{"formula": "ScAsO4", "sg": "P2/c", "xc": "SevenNet-l3i5+D3(BJ) (machine-learned potential)", "enthalpy of formation [eV atom⁻¹]": -2.25}
{"formula": "MgCu₂O₄", "sg": "Pmna, #53", "xc": "DFT (PBEsol)", "remark": "without LO-TO splitting", "ω_max(Γ) [cm⁻¹]": 729}
{"formula": "NbLiCu₄", "sg": "F4̄3m, #216", "xc": "optB86b-vdW", "density of states within about 0.2 eV of the Fermi energy [states/eV per atom]": 0.705}
{"formula": "WTiSn₂S₈", "sg": "C2/m, #12", "xc": "DFT (PBEsol)", "enthalpy of formation [eV atom⁻¹]": -0.65}
{"formula": "SrMg2H6", "sg": "P4/mmm", "xc": "N12", "remark": "without LO-TO splitting", "ω_max(Γ) [cm⁻¹]": 1807}
{"formula": "BaCrNiAs₂", "sg": "I4̄m2, #119", "xc": "HSE06 hybrid DFT", "remark": "doubtful", "theoretical VBM–CBM gap [eV]": 0.00}
{"formula": "SrCa₄O₅", "sg": "C2/m, #12", "xc": "HISS", "theoretical VBM–CBM gap [eV]": 6.01}
{"formula": "CdHg4S4Se", "sg": "R3m", "xc": "optB88-vdW", "enthalpy of formation [eV atom⁻¹]": -0.26}
{"formula": "Na₂SnZrS₄", "sg": "P2/m, #10", "xc": "r2SCAN meta-GGA", "V/N [A^3/atom]": 22.0}
{"formula": "theta-manganese mononitride", "sg": "I4/mmm, #139", "xc": "r2SCAN+rVV10", "V/N [A^3/atom]": 9.1}
{"formula": "F (fluorine)", "sg": "I4/m, #87", "case": "at 0.5 GPa", "xc": "r2SCAN+D3(BJ)", "ρ [g/cc]": 2.146, "observed": "F2 (solid) at ambient pressure: density = 1.9 g/cm³"}
{"formula": "CdSe", "sg": "Fm-3m", "case": "+1.2% biaxial strain in the (110) plane", "xc": "vdW-DF-cx", "density of states within about 0.2 eV of the Fermi energy [states/eV per atom]": 0.290, "mean carrier speed at the Fermi energy [10⁵ m/s]": 3.785, "elastic strain energy [meV atom⁻¹]": 2.174, "mean in-plane stress σ_∥ (positive = tensile) [GPa]": 1.284}